Simulation summary

compound; symmetry; theory; remark; energy of mixing from SnGe4C and SiGe4C in the Cm structure [meV/atom]
SnSiGe8C2; Cm; r²SCAN; doubtful: the cell and its end members may not have kept one structure; -68.88